When the transition state for C penetration into the Ru(10-11) surface (C coverage 1.5 atoms/nm², between the most stable surface site and the most stable subsurface site up to 2.15 Å deep) is calculated with rev-vdW-DF2, the height of C relative to the top atomic plane of the clean surface is -0.14 angstrom, the shortest d(C–Ru) is 1.86 angstrom and the C Bader charge is -0.68 e.
We ran r²SCAN+rVV10 on an unsupported 12-cation-layer ZrO2 (112) slab cleaved from the tetragonal P42/nmc phase (3.6 x 3.6 x 5.2 Å reference cell for hkl, uncovered surfaces) (remark: not checked against measurements; it may have no barrier to the lower form; only metastable) and found that its surface energy per unit area (mean of both faces) is 1.91 J m⁻², its energy measured from that of the bulk P21/c monoclinic structure is 427.9 meV per cation, its relative energy (vs. this slab's lowest-energy structure found) is 28 meV per cation and its magnitude of the vacuum-level step across the film is 0.00 eV.
We ran HSE on a defect pair of a vacancy on the Zn sublattice and a vacancy on the Te sublattice in ZnTe (ground-state configuration in each charge state) (remark: not checked against measurements) and found that its relaxation volume of the defect with charge 0 is 3.7 Å3, its dE_f/dε for biaxial strain in the (001) plane, tension positive, q = 0 is -10 meV/%, its strain derivative of the defect formation energy for uniaxial stress along [110] (tensile strain positive), charge state 0, minimum over defect orientations is -13 meV/% and its highest slope of formation energy vs. tensile strain among defect orientations, uniaxial stress along [110], charge 0 is 3 meV/%.
We ran optB88-vdW//rev-vdW-DF2 on CH2OH adsorbed on Ir(111) precovered with 2.9 CH2CHCH2 per nm² (1.03 nm² cell) (remark: the same calculation in rev-vdW-DF2 missed its lab check on clean surfaces) and found that its formation energy relative to CH4(g), H2O(g) and H2(g) is 1.10 eV and its adsorption energy penalty vs. the clean surface (positive = weaker binding) is 0.36 eV.
We ran PBEsol ΔSCF on r²SCAN geometries on a defect pair of a vanadium substitutional on Si and a Si-on-C antisite in 4H-SiC (4H polytype, charge +1, on the C site with 4 Si at 1.89 Å and the Si site with 4 C at 1.88 to 1.89 Å, atom: Si with 3 Si at 2.20 Å and 1 V at 2.29 Å, part of the defect) (remark: such values missed their lab check; the frozen core may make Si's shifts 10 to 20% too large) and found that its Si 2p core-level binding energy shift relative to the average over Si sites in the perfect crystal is -2.20 eV.
We ran r²SCAN+rVV10 with HSE06 band edges on a Nb substitutional on As in As2Se3 [C2/m] (at the 4i position with 6 Se nearest neighbours, average bond length 2.68 Å, under the growth conditions giving the lowest formation energy, Δμ(Nb) = -2.63 eV, Δμ(As) = -0.01 eV vs. the elemental references) (remark: not checked against measurements) and found that its defect formation energy ΔH_D,q (q = -4, E_F = E_V) is 4.89 eV and its formation energy with the Fermi level at midgap is 0.74 eV.
We ran r²SCAN ΔSCF on a defect pair of a W substitutional on Hf and a Si substitutional on Hf in ordered Hf0.5Zr0.5O2 [Pc] (polar orthorhombic phase, Hf and Zr in alternate (001) planes, charge +2, atom: O with 1 W at 1.85 Å, 2 Zr at 2.10 to 2.20 Å and 1 O at 2.39 Å, 1.9 Å from the defect) (remark: such values missed their lab check) and found that its O 1s core-level shift relative to the same site in the perfect crystal is 0.57 eV, its O 1s core-level binding energy shift relative to the average over O sites in the perfect crystal is 0.80 eV, its initial-state contribution to the O 1s core-level shift relative to the same site in the perfect crystal is 0.82 eV and its final-state contribution to the O 1s core-level shift relative to the same site in the perfect crystal is -0.25 eV.
We ran rev-vdW-DF2 on CH2CC adsorbed on Al-terminated Ni2Al3(10-11) (remark: this method missed its lab check) and found that its ΔE_f [CH4(g)/H2(g) reference] is 3.45 eV.
When W on Ga's site with added F near the interface of amorphous SiO2 on amorphous InGaZnO4 (model 2) (2.5 Å into the amorphous InGaZnO4 from interface 1) is calculated with HSE (remark: one site in one model; includes a wider rearrangement of the stack; a lower state of another sort isn't counted; not checked against measurements), the binding energy of F relative to a free F atom (positive if bound), Fermi level at the VBM of amorphous InGaZnO4 is 1.77 eV, the energy gain on capture of a free F atom (positive if bound), Fermi level at the centre of the a-InGaZnO4 gap is 3.08 eV and the energy released on binding a free F atom, with the Fermi level at the conduction-band minimum of amorphous InGaZnO4 is 4.42 eV.
When a Ga atom (with a share of the trapped electrons; neighbours O at 1.89, 1.92 and 1.95 Å; nearest metal Ga at 2.46 Å; 4.03 Å from the defect) at interstitial H (charge -1; as a hydroxyl; nearest metals In at 2.7 Å, In at 2.9 Å, Ga at 3.1 Å, Ga at 3.2 Å and In at 3.2 Å) in amorphous In-Ga-Zn oxide (In:Ga:Zn = 1:2:1) is calculated with HSE06 ΔSCF on r²SCAN geometries (remark: not checked against measurements; a learned potential made the glass; metals trap two of the electrons, and in HSE06 such forms are almost never as stable as charge +1; includes a lasting rearrangement of the glass; without the cell's charged background, about 0.2 eV higher per unit of positive charge), the Ga 2p binding energy relative to the average for gallium in the defect-free film is -0.24 eV.
When a C atom (in C7H11HfN; bonded to 3 H and N; one of 2 alike) of the adsorbed product of the step O-H* + O-Hf(C5H5)(NMe2)2* → (O)2Hf(C5H5)(NMe2)* + HNMe2 (earlier: HfCp(NMe2)3 binds at O-H and loses NMe2 as HNMe2) on hydroxyl-covered monoclinic HfO2(001) with a bridging OH density of 7.6 × 10¹⁴ cm⁻² (coverage 0.95 × 10¹⁴ cm⁻²) is calculated with PBEsol ΔSCF on r²SCAN+rVV10 geometries (remark: not checked against measurements; the product may have lower forms), the carbon 1s binding energy relative to that of C bonded to 3 H and one N in cyclopentadienyl tris(dimethylamino)hafnium vapour is -0.55 eV.
We ran r²SCAN on a Si vacancy near the SiO2/Si(001) interface (model 3) (4.9 Å deep on the Si side of interface 1, 4 Si bonds at the site) (remark: one site in one model; shallow levels aren't counted; a nearby site is lower; a lower state of another sort isn't counted; a broken-symmetry spin state) and found that its stable charge state at the Si VBM is 0.00 e and its stable charge state at the Si CBM is -2 e.
When dissociation of the tert-butyl group from Sb(tBu)Cl2 in the gas phase, yielding SbCl2 + tBu is calculated with PBE0-D3(BJ)//ωB97X-D3(BJ) (remark: not checked against measurements), the BDE at 0 K is 2.13 eV.
We ran HISS on the H-decorated V_P near the In-terminated interface of Al2O3 on InP(001) (2.0 Å into the InP from interface 1, its upper cation-terminated (001) face against Al2O3) (remark: one site in one model; a metastable level in HSE06; includes a wider rearrangement of the stack; the same calculation in HSE06 missed its lab check) and found that its thermodynamic charge-state transition energy (+1/0) from the valence band top of InP is 0.14 eV.
When cyclo[CH(SiI)CHCHCHCH]* + * → cyclo[CH(Si)CHCHCHCH]* + I* on Ni/Si-terminated NiSi(010), Miller indices referred to axes with b < a < c is calculated with optB88-vdW//rev-vdW-DF2 (remark: not checked against measurements), the reaction energy E_rxn, non-interacting separate adsorbates is -0.01 eV.
We ran GGA-PBEsol on Pca2₁ Hf0.5Zr0.5O2 with Ba on 6.25% and W on 6.25% of the cation sites (zero stress, single Hf14Zr14Ba2W2O64 SQS, homogeneous polarization switching via the tetragonal phase) (remark: not checked against measurements; the tetragonal structure is distorted) and found that its polarisation switching barrier is 14.5 meV per formula unit, its energy offset of the reversed-polarization state from the starting state, without dopant migration is -15.2 meV per formula unit and its half of the polarisation reversal 2P_s along the c-axis is 45.9 μC/cm².
We ran r²SCAN+rVV10//rev-vdW-DF2 on TaF5 adsorbed on Si-terminated TaSi2(10-12) precovered with 13.8 H per nm² (1.53 nm² cell) (remark: the same calculation in rev-vdW-DF2 missed its lab check on clean surfaces; it binds differently on the clean surface) and found that its adsorption energy penalty vs. the clean surface (positive = weaker binding) is 0.24 eV.
We ran RPBE//r²SCAN+rVV10 on the reaction H(g) + Cl* → HCl(g) (abstraction by a radical) at a surface C atom on otherwise H-passivated diamond(001)-2×1 (H on an adjacent C, 1.01 nm² surface cell) (remark: r2SCAN+rVV10 missed its lab check on barriers) and found that its energy barrier measured from the adsorbed state is 0.06 eV, its transition-state energy relative to the separated reactants is 0.14 eV, its reverse reaction barrier relative to the adsorbed product state is 1.16 eV and its energetic span δE, max(E_j − E_i) with state j after state i, desorption included is 0.14 eV.
We ran HSE on a Pd substitutional on Ga in GaN (charge -1, spin 1, about Cs symmetry, nucleus: Ga with 4 N at 1.95 to 1.96 Å, 5.13 Å from the atom with the most spin) (remark: the isotropic part lacks core polarization) and found that its gallium-69 hyperfine parameter along the principal axis of weakest coupling is 7.05 MHz, its intermediate-magnitude principal value of the ⁶⁹Ga hyperfine tensor is 7.06 MHz and its largest-magnitude principal value of the ⁶⁹Ga hyperfine tensor is 9.35 MHz.
When HNMe2 adsorbed on fluorinated rutile GeO2(110), with 5.6 terminal F and 5.6 bridging F per nm² (coverage 0.93 per nm², intact) is calculated with rev-vdW-DF2//r²SCAN+rVV10 (remark: not checked against measurements; the gap nearly closes, so it's sensitive to the cell and method; depends on the slab's thickness), the E_ads (negative for stable adsorption) is -0.83 eV.
When a Ge atom (bonded to 1 H at 1.51 Å, 1 O at 1.76 Å and 2 Ge at 2.43 to 2.45 Å; 0.9 Å into the Ge from the interface) in a stack of GeO2 layer on the (001) surface of germanium is calculated with HSE (remark: one small model of the interface), the ground-state IAO charge of Ge is 0.62 e.
When O interstitial at the vacancy-type Frank partial in Si [Fd-3m] (Burgers vector 1/3⟨111⟩, line along ⟨110⟩, fault plane (111), core structure: 5/7 ring, with every atom fourfold, one defect per 15.4 Å of line) is calculated with r²SCAN (remark: this method missed its lab check), the defect–dislocation interaction energy at defect charge q = 0, with attraction counted as positive is 1.42 eV.
We ran PBE0-D3(BJ)//ωB97X-D3(BJ) on gaseous IrO(C2H4)(acac) (acac: acetylacetonate) (remark: the singlet is spin-contaminated, so the true gap may be twice this; strong spin-orbit coupling is left out) and found that its singlet–triplet gap (E_S − E_T) is 30.4 kJ/mol.
When orthorhombic Pca2₁ Hf0.5Zr0.5O2 ((101) layer, -2% biaxial strain, one quasi-random Hf16Zr16O64 structure, lowest polarization-inversion path found with no constraint on the path, 32 formula units) is calculated with HSE06 on r²SCAN+rVV10 geometries (remark: not checked against measurements), the polarisation switching barrier is 17.2 meV per formula unit.